Computed values

r²SCAN gives C-doped BAs (F-43m, 5.7×10²⁰ cm⁻³, 1.56% of B sites substituted) (periodic doping, neutral charge state, lattice vectors held at pristine r2SCAN values, -43m symmetry at the dopant) (remark: not checked against measurements) a mean bond distance between the carbon atom and its first neighbours of 2.069 Å, a displacement of the C atom from its ideal lattice site of 0.00 Å and an average first-shell distance around the replaced atom in the undoped lattice of 2.072 Å.